Simulation summary

near-interface H interstitial at Al2O3 on GaN(0001), 3.5 Å into the GaN from interface 2, the N face, (000-1), of GaN against Al2O3, bonded to 1 N at charge +1, bonded to 3 Ga at charge -1 by TASK (remark: one site in one model; the H stays a proton, with its electrons on the stack's own atoms; its depth differs with its charge; the same calculation in HSE06 missed its lab check) => effective correlation energy U_eff at charge state 0 -2.79 eV
•Ga≡As3 defect near the Al2O3/In0.5Ga0.5As(110) interface, 1.1 Å into the In0.5Ga0.5As from interface 1, the upper (110) face of In0.5Ga0.5As against Al2O3 by r2SCAN (remark: one site in one model; a charge may be bound only by the small cell; the same calculation in HSE06 failed its lab check on Si and SiC) => effective correlation energy U_eff at charge state 0 -0.09 eV
N on O's site in amorphous In-Ga-Zn oxide (In:Ga:Zn = 1:1:4), at an O site originally bonded to Ga at 1.83 Å, Zn at 1.98 Å, In at 2.05 Å by HSE06 (remark: a learned potential made the glass; not checked against measurements, and a related check on crystals missed; a single hole may be bound too weakly; one site in one model) => effective two-electron correlation energy (U_eff) 0.15 eV
Si vacancy near the HfO2/Si(001) interface, 1.7 Å into the Si from interface 1, the upper (001) face of Si against HfO2, at a site bonded to 4 Si by HISS (remark: one site in one model; the carrier is trapped on other atoms nearby; not converged with the cell's size; the same calculation in HSE06 missed its lab check) => effective correlation energy U_eff at charge state -1 0.66 eV
O vacancy close to the interface of polar 4H-SiC surfaces with nitrided SiO2, 1.5 Å into the amorphous SiO2 from interface 2, the C face, (000-1), of 4H-SiC against nitrided SiO2, at a site bonded to 2 Si by TASK (remark: one site in one model; the same calculation in HSE06 missed its lab check) => effective correlation energy U_eff at charge state +1 -0.09 eV
O_i near the SiO2/Si3N4 interface, 2.9 Å into the amorphous Si3N4 from interface 1, bonded to 2 Si at charge +1, bonded to 2 Si at charge -2 by r2SCAN (remark: one site in one model; includes a wider rearrangement of the stack; not converged with the cell's size; the same calculation in HSE06 missed its lab check) => effective correlation energy U_eff at charge state 0 2.52 eV, effective correlation energy U_eff at charge state -1 -0.37 eV
a-HfO2/a-InGaZnO4 interface with a nearby oxygen vacancy, 0.7 Å into the amorphous InGaZnO4 from interface 1, at a site bonded to 1 Hf + 1 In + 1 Zn by HISS (remark: one site in one model; a nearby site is lower; a lower state of another sort isn't counted; a lower structure may be missing; the same calculation in HSE06 missed its lab check) => effective correlation energy U_eff at charge state +1 -0.68 eV
substitutional N at the O site in a-InGaZnO with In:Ga:Zn = 2:1:1, at an O site originally bonded to Ga at 1.87 Å, In at 2.10 Å, In at 2.25 Å by HISS (remark: a learned potential made the glass; not checked against measurements, and a related check on crystals missed; a single hole may be bound too weakly; one site in one model) => effective two-electron correlation energy (U_eff) 0.13 eV
self-trapped holes (a peroxide at charge +2) in amorphous InGaZnO4, on atoms within a few Å of an O site at the top of the valence band, originally bonded to Ga at 1.79 Å, Zn at 1.90 Å, Zn at 2.05 Å by HSE06 (remark: a learned potential made the glass; not checked against measurements, and a related check on crystals missed; a single hole may be bound too weakly; one site in one model) => effective two-electron correlation energy (U_eff) -0.25 eV
an O vacancy near the interface of amorphous SiO2 on amorphous InGaZnO4 (model 2), 5.2 Å into the amorphous InGaZnO4 from interface 1, at a site bonded to 1 Ga + 1 In + 2 Zn by HISS (remark: one site in one model; a nearby site is lower; a lower state of another sort isn't counted; not converged with the cell's size; a lower structure may be missing; the same calculation in HSE06 missed its lab check) => effective correlation energy U_eff at charge state +1 -1.00 eV
interstitial O in amorphous Ga2O3, at a site where it rests at charge 0 as a peroxide ion, with O bonded to Ga at 1.95 Å, Ga at 2.01 Å, and O bonded to Ga at 2.02 Å, Ga at 2.13 Å by HISS (remark: a learned potential made the glass; not checked against measurements, and a related check on crystals missed; a single hole may be bound too weakly; one site in one model) => effective two-electron correlation energy (U_eff) -0.87 eV
a-HfO2/a-In3GaZn2O8 interface with a nearby oxygen vacancy, 0.5 Å into the amorphous In3GaZn2O8 from interface 1, at a site bonded to 1 Ga + 1 Hf + 1 Zn by r2SCAN (remark: one site in one model; a lower structure may be missing; the same calculation in HSE06 missed its lab check) => effective correlation energy U_eff at charge state +1 -1.12 eV
N_O defect in a-In-Zn-O (In/Zn = 1/3), at an O site originally bonded to Zn at 1.92 Å, Zn at 2.15 Å, In at 2.17 Å, In at 2.43 Å by HISS (remark: a learned potential made the glass; not checked against measurements, and a related check on crystals missed; a single hole may be bound too weakly; one site in one model; includes a lasting rearrangement of the glass) => effective two-electron correlation energy (U_eff) -0.50 eV
interstitial O in amorphous In-Zn oxide (In:Zn = 1:2), at a site where it rests at charge 0 as a peroxide ion, with O bonded to Zn at 2.05 Å, Zn at 2.05 Å, Zn at 2.09 Å, and O bonded to Zn at 2.04 Å, In at 2.19 Å by HSE06 (relaxed in HSE06) (remark: a learned potential made the glass; not checked against measurements, and a related check on crystals missed; one site in one model) => effective two-electron correlation energy (U_eff) -1.74 eV
N on O's site in amorphous In-Zn oxide (In:Zn = 5:1), at an O site originally bonded to Zn at 2.04 Å, In at 2.27 Å, In at 2.32 Å, In at 2.43 Å, In at 2.53 Å by r2SCAN (remark: a learned potential made the glass; not checked against measurements, and a related check on crystals missed; a single hole may be bound too weakly; one site in one model) => effective two-electron correlation energy (U_eff) 0.03 eV
peroxide O-O dimer (self-trapped holes, defect charge +2) in amorphous In-Zn-O (1:5 In:Zn), on atoms within a few Å of an O site at the top of the valence band, originally bonded to Zn at 1.88 Å, Zn at 2.01 Å, Zn at 2.06 Å, Zn at 2.09 Å by HISS (remark: a learned potential made the glass; not checked against measurements, and a related check on crystals missed; a single hole may be bound too weakly; one site in one model) => effective two-electron correlation energy (U_eff) -1.01 eV
oxygen interstitial defect in a-In-Ga-O, In/Ga = 1/5, at a site where it rests at charge 0 as a peroxide ion, with O bonded to Ga at 1.99 Å, Ga at 2.07 Å, and O bonded to Ga at 1.88 Å, Ga at 2.34 Å by HSE06 (remark: a learned potential made the glass; not checked against measurements, and a related check on crystals missed; a single hole may be bound too weakly; one site in one model; a lower form of another sort isn't counted) => effective two-electron correlation energy (U_eff) -0.53 eV
peroxide defect formed by hole self-trapping (charge state +2) in a-In2O3, on atoms within a few Å of an O site at the top of the valence band, originally bonded to In at 2.06 Å, In at 2.15 Å, In at 2.17 Å by DD-PBE0 (remark: a learned potential made the glass; not checked against measurements, and a related check on crystals missed; a single hole may be bound too weakly; one site in one model) => effective two-electron correlation energy (U_eff) -0.63 eV
interstitial H near the interface of pseudomorphic Al0.25Ga0.75N on GaN(0001), 5.0 Å into the Al0.25Ga0.75N from interface 1, the Ga face, (0001), of GaN against Al0.25Ga0.75N, bonded to 1 Ga + 1 N at charge +1, bonded to 1 Al + 2 Ga at charge -1 by TASK (remark: one site in one model; the same calculation in HSE06 missed its lab check) => effective correlation energy U_eff at charge state 0 -1.96 eV
self-trapped holes (a peroxide at charge +2) in amorphous In-Ga-Zn oxide (In:Ga:Zn = 4:1:1), on atoms within a few Å of an O site at the top of the valence band, originally bonded to In at 2.05 Å, In at 2.11 Å, In at 2.15 Å by HSE06 (remark: a learned potential made the glass; not checked against measurements, and a related check on crystals missed; a single hole may be bound too weakly; one site in one model) => effective two-electron correlation energy (U_eff) -0.20 eV
a-Al2O3/a-InGaZn4O7 interface with a nearby oxygen vacancy, 1.4 Å into the amorphous InGaZn4O7 from interface 2, at a site bonded to 2 In + 2 Zn by HISS (remark: one site in one model; not converged with the cell's size; a lower structure may be missing; the same calculation in HSE06 missed its lab check) => effective correlation energy U_eff at charge state +1 -0.75 eV
O2_i molecule in a-In-Ga-Zn-O at an In:Ga:Zn atomic ratio of 3:1:2, at a site beside a void where it rests at charge 0 as a triplet O2 molecule, with O bonded to In at 2.59 Å, and O bonded to no metal by DD-PBE0 (remark: a learned potential made the glass; not checked against measurements, and a related check on crystals missed; one site in one model) => effective two-electron correlation energy (U_eff) 0.32 eV
interstitial O in amorphous In-Ga-Zn oxide (In:Ga:Zn = 2:1:3), at a site where it rests at charge 0 as a peroxide ion, with O bonded to Zn at 1.95 Å, Zn at 1.97 Å, Zn at 2.43 Å, and O bonded to Zn at 1.95 Å, In at 2.22 Å by HSE06 (relaxed in HSE06) (remark: a learned potential made the glass; not checked against measurements, and a related check on crystals missed; one site in one model; a lower form of another sort isn't counted) => effective two-electron correlation energy (U_eff) -1.43 eV
Si dangling bond (backed by three Si) near the interface of HfO2/nitrided SiO2 on Si(001), 1.1 Å into the Si from interface 1, the upper (001) face of Si against SiO2 by r2SCAN (remark: one site in one model; the same calculation in HSE06 failed its lab check) => effective correlation energy U_eff at charge state 0 0.37 eV
interstitial O in amorphous In-Ga-Zn oxide (In:Ga:Zn = 3:1:1), at a site where it rests at charge 0 as a peroxide ion, with O bonded to Ga at 1.97 Å, In at 2.19 Å, and O bonded to Zn at 2.01 Å, In at 2.20 Å by r2SCAN (remark: a learned potential made the glass; not checked against measurements, and a related check on crystals missed; a single hole may be bound too weakly; one site in one model; a lower form of another sort isn't counted) => effective two-electron correlation energy (U_eff) -1.00 eV
hole-induced peroxide defect (self-trapped holes, net charge +2) in amorphous In-Ga-Zn oxide of atomic ratio In:Ga:Zn = 2:1:2, on atoms within a few Å of an O site at the top of the valence band, originally bonded to Zn at 1.98 Å, In at 2.13 Å, In at 2.14 Å by HISS (remark: a learned potential made the glass; not checked against measurements, and a related check on crystals missed; a single hole may be bound too weakly; one site in one model; includes a lasting rearrangement of the glass) => effective two-electron correlation energy (U_eff) -0.79 eV
H_i point defect near the interface of a-Al2O3 on a-SiO2, 1.5 Å into the amorphous SiO2 from interface 2, bonded to 1 O at charge +1, bonded to 1 Al at charge -1 by r2SCAN (remark: one site in one model; its depth differs with its charge; the same calculation in HSE06 missed its lab check) => effective correlation energy U_eff at charge state 0 -3.61 eV
O2_i molecule in a-In-Ga-Zn-O at an In:Ga:Zn atomic ratio of 2:3:1, at a site beside a void where it rests at charge 0 as a triplet O2 molecule, with O bonded to no metal, and O bonded to no metal by HSE06 (remark: a learned potential made the glass; not checked against measurements, and a related check on crystals missed; one site in one model; includes a lasting rearrangement of the glass) => effective two-electron correlation energy (U_eff) -0.05 eV
interstitial H near the monoclinic HfO2(001)/amorphous SiO2 interface, 2.3 Å into the monoclinic HfO2 from interface 2, bonded to 1 O at charge +1, bonded to 2 Hf at charge -1 by HISS (remark: one site in one model; its depth differs with its charge; the same calculation in HSE06 missed its lab check) => effective correlation energy U_eff at charge state 0 -4.40 eV
N on O's site in amorphous In-Ga oxide (In:Ga = 2:1), at an O site originally bonded to Ga at 1.83 Å, In at 2.03 Å, In at 2.11 Å by HSE06 (remark: a learned potential made the glass; not checked against measurements, and a related check on crystals missed; a single hole may be bound too weakly; one site in one model) => effective two-electron correlation energy (U_eff) 0.09 eV
hole-induced peroxide defect (self-trapped holes, net charge +2) in amorphous In-Ga-Zn oxide of atomic ratio In:Ga:Zn = 4:2:3, on atoms within a few Å of an O site at the top of the valence band, originally bonded to Zn at 1.90 Å, In at 2.04 Å, In at 2.17 Å by DD-PBE0 (remark: a learned potential made the glass; not checked against measurements, and a related check on crystals missed; a single hole may be bound too weakly; one site in one model) => effective two-electron correlation energy (U_eff) -0.83 eV
O_i point defect near the interface of a-Al2O3 on a-InGaZnO4, 0.5 Å into the amorphous InGaZnO4 from interface 1, bonded to 1 O at charge +2, bonded to 2 Ga + 1 Zn at charge -2 by r2SCAN (remark: one site in one model; the same calculation in HSE06 missed its lab check) => effective correlation energy U_eff at charge state +1 0.24 eV